{"formula": "orthorhombic Ca₂PdPtN₂", "sg": "Pmmm, No. 47", "xc": "SevenNet-l3i5 (machine-learned potential)", "Hill-averaged shear modulus G_H [GPa]": 37.93, "Hill-averaged Young's modulus [GPa]": 99.19, "ν_H": 0.308, "aggregate compressional wave velocity V_P [km s⁻¹]": 4.497, "transverse sound velocity v_t of the polycrystalline aggregate [km s⁻¹]": 2.371, "Debye temperature from elastic constants [K]": 308.1}
{"formula": "orthorhombic ordered Ba₀.₅Sr₀.₅PdGaSn₂", "sg": "Amm2, No. 38", "xc": "PET-OMat-S (machine-learned potential)", "Hill-averaged shear modulus G_H [GPa]": 24.41, "Hill-averaged Young's modulus [GPa]": 63.87, "ν_H": 0.308, "aggregate compressional wave velocity V_P [km s⁻¹]": 3.586, "transverse sound velocity v_t of the polycrystalline aggregate [km s⁻¹]": 1.888, "Debye temperature from elastic constants [K]": 213.5}